Task: estimate the mBJ result for In2PAs (space group P3m1).
Answer: computed band-gap energy 1.05 eV

Q: What does PBE give for monoclinic indium monoselenide (space group C2/m, no. 12) (+1.5% [010] uniaxial strain)?
A: The computed band-gap energy is 0.53 eV.
As measured, unstrained InSe (phase not stated) has a band gap of 1.2 eV.